Calculated properties

According to r²SCAN, Cd$_{31}$CrO$_{16}$Te$_{16}$ (C2, no. 5) (remark: the magnetic order is undecided) has a net moment of 0.1 μB/atom.

At the r²SCAN level, the (102) facet of lutetium scandium manganese silicide LuSc$_{3}$Mn$_{4}$Si$_{4}$ (Pm, no. 6) shows a surface energy of 1.8 J/m2.

According to r²SCAN+U, wakefieldite (yttrium orthovanadate) has an energy of formation of -3.2 eV/atom.

At the r²SCAN level, Ca$_{2}$Mg(PO$_{4}$)$_{2}$ (P2$_{1}$/c, no. 14) shows an energy of formation of -3.0 eV/atom.